Q: What does RPBE ΔSCF on r2SCAN+rVV10 geometries give for an F atom (in F4Mo; bonded to Mo, and to Ta of the surface; one of 2 alike) of reacted MoF6 (split into F4Mo (on Ta) and 2 × F (on Ta)) on bare θ-TaN(0001), ending in Ta (adsorbed at an areal density of 1.12/nm²) (remark: its lab check passed, but had no case like this; the surface is metastable, as it has a lower form; other products may be lower)?
A: The F 1s binding energy (referenced to the Fermi level, calibrated to one measured line) is 684.97 eV.

Task: estimate the ωB97X-D3(BJ) result for the reactant complex of the gas-phase ligand exchange Cu(dmap)2 + Al(CH3)2Cl → Cu(dmap)Cl + Al(dmap)(CH3)2 (doublet; dmap: 1-dimethylamino-2-propoxide).
Answer: r_Cu–O (bond cleaved in the reaction) 2.01 Å, Mayer bond order for the copper–oxygen bond that undergoes cleavage in the reaction 0.85, r_Al–Cl (bond cleaved in the reaction) 2.23 Å, Mayer bond order for the aluminum–chlorine bond that undergoes cleavage in the reaction 0.78, Cu–Cl distance (bond formed in the reaction) 2.65 Å and Mayer bond index of the Cu-Cl bond that the reaction creates 0.28

Task: estimate the rev-vdW-DF2 result for an ordered monolayer of the carboxylic acid C7HF5O2 (R-COOH → RCOO* + H*, R = pentafluorophenyl, H* on a surface anion) on adsorbate-free rutile-type SnO2(110) (areal density 3.11 nm⁻², 2-molecule supercell) (remark: not checked against measurements; sensitive to the slab's thickness).
Answer: energy change per molecule on reaction of the gas with the uncoated surface (negative if energy is released) -2.68 eV and areal reaction energy ΔE/A (uncoated surface and gas as reference, ΔE < 0 favorable) -8.3 eV/nm²

Task: estimate the optB86b-vdW on r2SCAN geometries result for Ga diffusion via vacancies in TiAlN2 [I4_1/amd, No. 141] (ordered alloy, substitutional on the N site, paired with a N vacancy) (remark: not checked against measurements; activation energies built on it missed their lab check).
Answer: activation energy for migration in three dimensions 3.54 eV and highest saddle-point energy for solute jumps, relative to the most stable solute–vacancy pair 0.90 eV

Q: What does LAK on r2SCAN geometries give for an O atom (bonded to 2 In and 1 Ga at 1.85 to 2.09 Å) in a-In-Ga-O (cation ratio In:Ga = 1:1) (melt-quench model no. 8, without defects) (remark: such values missed their lab check; a learned potential made the glass)?
A: The ¹⁷O quadrupole coupling C_Q (eQV_zz/h) is 4.62 MHz.

Q: What does ωB97M-V//ωB97X-D3(BJ) give for the gas-phase silylation TaH3Cp2 + Si2H6 → TaH2(SiH3)Cp2 + SiH4?
A: The Eckart κ(T) for the highest transition state at T = 100 °C is 1, the Eckart κ(T) for the highest transition state at T = 200 °C is 1, the Eckart κ(T) for the highest transition state at T = 300 °C is 1 and the Eckart κ(T) for the highest transition state at T = 400 °C is 1.

Q: What does r2SCAN with semicore states give for an O atom (bonded to 3 Ga at 1.84 to 2.06 Å) in amorphous Ga2O3 (a-Ga2O3) (melt-quench model no. 7, without defects) (remark: such values missed their lab check; a learned potential made the glass)?
A: The ¹⁷O quadrupole coupling C_Q (eQV_zz/h) is 5.13 MHz.

Task: estimate the r2SCAN+rVV10 result for polar Pca2₁ HfO2 containing Be on 3.12% of cation sites together with compensating O-site vacancies on 1.56% of O sites ((111) layer under equibiaxial strain of 0%, one Hf31BeO63 special quasi-random cell, domain-wall-free polarization reversal through the tetragonal phase) (remark: the tetragonal structure is distorted).
Answer: mean distance moved by the anions relative to the cations 0.541 Å and mean effective charge of an anion over its switching displacement -1.95 e

Q: What does RPBE on rescaled r2SCAN geometries give for brittle cleavage parallel to the (11-20) crystallographic plane of bismuth (Bi) [R-3m, No. 166] (A7 structure, cleaved between atomic layers separated by 2.27 Å) (remark: not checked against measurements; may depend on the slab's thickness)?
A: The Griffith work of fracture after relaxation in a 1×1 in-plane cell (both fracture surfaces together) is 0.692 J m⁻².

Task: estimate the DD-PBE0 on HSE06 geometries result for the V_N–Sc_Ga complex in wurtzite gallium(III) nitride (charge +2, spin 1/2, about Cs symmetry, nucleus: Ga with 4 N at 1.93 to 2.04 Å, 5.13 Å from the atom with the most spin) (remark: rough, as it's sensitive to the k-mesh; the isotropic part lacks core polarization).
Answer: Fermi contact term for ⁶⁹Ga 19.4 MHz and ⁶⁹Ga anisotropic hyperfine parameter b (A∥ = a + 2b) 1.56 MHz

Q: What does HSE06 give for V_Ge near the interface of a pseudomorphic Ge film on Si(001) (d = 2.2 Å into Ge from interface 1, 4 bonded Ge neighbours) (remark: one site in one model; this method missed its lab check)?
A: The vertical transition level relative to the Ge valence band maximum, q = -2 → -1 is 0.16 eV, the lattice relaxation energy following the vertical -2 → -1 transition is 0.13 eV and the ΔQ between the relaxed geometries of charge states -1 and -2 is 3.0 amu^½ Å.

Task: estimate the r²SCAN result for an In atom (bonded to 5 O; 3.28 Å from the defect) at an O vacancy (charge 0; the missing O was bonded to 2 In, 1 Ga and 1 Zn; nearest metals In at 1.7 Å, In at 1.9 Å, Zn at 2.6 Å, Ga at 3.2 Å and Ga at 3.3 Å) in In-Ga-Zn oxide (amorphous, 5:1:3 metal atomic ratio) (remark: not checked against measurements; a learned potential made the glass; with the core hole its sign may differ).
Answer: ΔE_B(In 1s, initial state) with respect to the pristine-film In average -0.50 eV and ΔE_B(In 1s, initial state) with respect to the same site in the defect-free cell -0.36 eV

Q: What does r²SCAN give for V_P in zinc-blende gallium(III) phosphide (total magnetic moment 1 μB for q = -2 and 0 μB for q = -3) (remark: one charge is never the lowest (negative U); the same atoms are lower as another defect; the carrier changes its orbital on the way; such barriers missed their lab check, and real ones can be far lower)?
A: The E_b,n (classical, CC diagram, q = -2 before capture) is 0.05 eV, the Marcus barrier for electron capture in charge state -2 is 0.05 eV and the Marcus barrier for valence-band hole capture by the -3 charge state is 1.15 eV.

Task: estimate the LAK with a full core hole on r2SCAN geometries result for an O atom (neighbours Ga at 1.84 Å (which has 4 O), Ga at 1.88 Å (4 O), In at 2.14 Å (6 O)) in In-Ga-Zn oxide (amorphous, 2:2:1 metal atomic ratio) (defect-free quenched configuration #8, spectral broadening 1 eV, measured ZnO peak used as the energy calibration standard) (remark: such values missed their lab check; a learned potential made the glass).
Answer: O K-edge absorption threshold (taken at a cross-section of 0.25 Mb) 532.28 eV, centroid energy of the O K-edge absorption spectrum between 528 and 548 eV 538.43 eV and oxygen K-shell absorption peak energy E_p (only peak) 535.1 eV

Task: estimate the r2SCAN+rVV10//rev-vdW-DF2 result for the SiH2I2* → SiH2I* + I* step on Si-terminated TaSi2(10-12) at a CH3O precoverage of 7.9 nm⁻² (periodic surface cell of 1.53 square nanometres) (remark: the same calculation in rev-vdW-DF2 missed its lab check on clean surfaces' barriers; the layer has a lower arrangement that the search missed; the surface itself rearranges; counts from the reactant's rearranged layer; the top may be too high, as its layer is in a higher form than the reactant's; the search may have missed a lower arrangement of the layer; may include a further rebuilding of the surface; the barrier may be far too high, as the top wasn't joined to the reactant; no saddle, as the path falls straight to the products; further bonds break past the saddle).
Answer: barrier along the proposed path, relative to the gas-phase reactant 0.86 eV

Task: estimate the G0W0@ωB97X-D3(BJ)//ωB97X-D3(BJ) result for gaseous SnI3 (name: tin triiodide) (remark: not checked against measurements).
Answer: negative of the energy of occupied level 7 relative to vacuum, counted from the highest, degenerate levels grouped 11.6 eV, negative of the energy of occupied level 8 relative to vacuum, counted from the highest, degenerate levels grouped 11.9 eV, negative of the energy of occupied level 9 relative to vacuum, counted from the highest, degenerate levels grouped 15.2 eV, negative of the energy of occupied level 10 relative to vacuum, counted from the highest, degenerate levels grouped 15.7 eV, negative of the energy of occupied level 11 relative to vacuum, counted from the highest, degenerate levels grouped 21.1 eV and negative of the energy of occupied level 12 relative to vacuum, counted from the highest, degenerate levels grouped 21.8 eV